Computed values

We ran LDA+U on tetragonal Ba2CoSi2O7 (space group P-42_1m, no. 113) and found that its maximum site-projected spin moment is 2.710 Bohr magnetons.